1. CsBH2F2 (P-4m2), Pmm2 atomic arrangement with 0% mixed pairs: rSCAN (remark: doubtful: it includes the strain energy of another functional's geometry) energy of formation -1.84 eV per atom
2. Na3NiO2 (P42/mnm), spins ferromagnetic: hybrid DFT (HSE06) (remark: doubtful: it includes the strain energy of another functional's geometry) energy of formation -1.22 eV per atom